Computed values

tetragonal AuCu5Ga2 in I4/mmm | HSE12 | D(E) averaged from about 0.4 eV below to about 0.4 eV above EF 0.222 states/eV per atom
Fe2Si in P-3m1 | DFT-HSE06 | D(E) averaged from about 0.4 eV below to about 0.4 eV above EF 0.361 states/eV per atom | near-EF spin polarization -28.87 % | maximum spin magnetic moment on a single atom 2.966 μB
tetragonal MgScNi in P4/mmm, neutral nickel vacancy (V_Ni), 24 atoms per supercell | DFT (LDA) | D(E) averaged from about 0.4 eV below to about 0.4 eV above EF 0.700 states/eV per atom
B2 TiRu in Pm-3m, Ag substituting for Ti, 1 in 16 | rev-vdW-DF2 | D(E) averaged from about 0.4 eV below to about 0.4 eV above EF 0.358 states/eV per atom